When a surface Ru atom (bonded to 9 Ru, and to C of the adsorbate; level with the adsorbate-free surface's top heavy atom; one of 3 alike) beside the adsorbed product of the step Ru(dmbd)(CO)3 → Ru(dmbd)(CO)2* + CO* (dmbd = 2,3-dimethylbutadiene) on clean Ru(0001) surface (adsorption density 0.99 nm⁻²) is calculated with r2SCAN on r2SCAN+rVV10 geometries (remark: the product may have lower forms), the Bader charge on Ru in the ground state is 0.08 e, the Ru Bader charge (core-hole state, incl. hole charge) is -0.21 e and the initial-state Ru 3d5/2 CLS range over like atoms (max − min) is 0.07 eV.